Computed values

At the r2SCAN level, Nb2Si (space group Pnma) shows an imaginary part of the interband dielectric function at 0.5 eV of 63, an imaginary part of the interband dielectric function at 0.75 eV of 50, an imaginary part of the interband dielectric function at 1 eV of 39, an imaginary part of the interband dielectric function at 1.25 eV of 32, an imaginary part of the interband dielectric function at 1.5 eV of 29 and an imaginary part of the interband dielectric function at 2 eV of 26.
According to r²SCAN+rVV10, IrLa₄Te₂S (space group P2/m, monoclinic) has an imaginary part of the interband dielectric function at 3 eV of 9.8 and an imaginary part of the interband dielectric function at 5 eV of 9.6.